| Crystal | Space group | System | Method | Remark | Result |
|---|---|---|---|---|---|
| Y₅SnS₄ | I4/m | - | r2SCAN | - | enthalpy of formation -2.0 eV atom⁻¹ |
| CeLuGa₂O₆ | R32 | - | PBEsol | - | magnetic moment 0.1 μ_B/atom |
| Zr3PbO8 | I-42m | neutral O vacancy (4-fold site), 24-atom cell, from the pure elements | PBEsol | - | defect formation enthalpy ΔHf 1.7 eV |
| BaZn3Ga | I4mm | (100) surface, 6.7 Å film | LDA | - | calculated band gap 0.0 eV |
| NbPt₆Ni₂ | - | (100) surface slab, around 11 Å in thickness, indices relative to the ordered structure's axes, outermost Pt exchanged for Ir | PBEsol | - | WF 5.2 eV |
| CuTa₂O₆ | P1̄ | - | MACE-MPA-0 (machine-learned potential) | not the ground state | lowest zone-center optical phonon frequency (negative if imaginary) 101.2 cm⁻¹ |
| Sc₃Hf₄Zr₄ | P1̄ | - | rev-vdW-DF2 | - | density of states N(E) averaged over approximately EF ± 0.4 eV 1.414 states/eV per atom |
| MgCd2ZnSe4 | P3m1 | Bi substituting for Se (next to 3 Mg and 1 Zn), 1 in 16 | r2SCAN+D3(BJ) | doubtful: the moment doesn't fit the electron count, so bands are partly filled on this k-mesh | total magnetization of the cell 0.797 Bohr magnetons; largest local spin magnetic moment μ_spin 0.394 Bohr magnetons |